triclinic C₁₆H₁₃NO₂ (P-1)
functional: r²SCAN+rVV10
hole effective mass mh* at 26° to the [1−11] axis: 3.9 mₑ
mh* (20° from b): 7.7 mₑ
hole effective mass mh* at 13° to the [10−1] axis: 13 mₑ